Q: What does rev-vdW-DF2 give for an ordered monolayer of the sulfonic acid C10H5F17O3S (R-SO3H → RSO3* + ½ H2, R = 1H,1H,2H,2H-perfluorodecyl) on clean Cu(111) single-crystal surface (grafting density 2.6 molecules/nm², 1 per simulation cell) (remark: this kind of calculation missed its lab check; such tilts were far too large)?
A: The tail-group tilt (from surface normal) is 49 °.

Q: What does rev-vdW-DF2 give for an ordered monolayer of the phosphonic acid C6H6F9O3P (R-PO(OH)2 → RPO3H* + ½ H2, R = 1H,1H,2H,2H-perfluorohexyl) on clean Mo(110) single-crystal surface (grafting density 2.86 molecules/nm², 1 per simulation cell) (remark: this kind of calculation missed its lab check; such tilts were far too large)?
A: The tail-group tilt (from surface normal) is 48 °.